compound & space group & system & functional & remark & result \\
\hline
BiHSrZn(11-20) surface & P3m1 & 11.2 Å thick film & r²SCAN & - & E_surf 0.58 J m⁻² \\
NbMoSe4 & Pmma & - & optB88-vdW & - & E_f -0.80 eV atom⁻¹ \\
ordered In0.75Ga0.25Se & Cm & 2D sheet, layer count 1 & r2SCAN+rVV10 & doubtful & conduction band minimum below the vacuum level 4.18 eV \\
CaZnGe & P-62m & - & r2SCAN+SOC & - & E_f -0.55 eV atom⁻¹ \\
S7TaTeW3 & P1 & neutral sulfur vacancy (site 5 of 7), 24-atom simulation cell, with respect to the elemental phases & HSE06+D3(BJ) & doubtful: it includes the strain energy of another functional's geometry & formation energy 4.12 eV \\
MoNbSe3Te & Pmn21 & 2D sheet, thickness of 3 layers & HISS & - & average DOS within approximately ±0.2 eV of the Fermi level 0.465 states/eV per atom \\
Sc4CoZnGa2 & R-3m & neutral Zn-on-Co antisite, 32-atom cell, from the pure elements & r2SCAN+rVV10 & - & formation energy -0.10 eV \\
Pd5Sc4Zr(1 1 0) surface & P4/mmm & 6.8 Å thick film & HSE06 & - & E_vac − EF 3.61 eV \\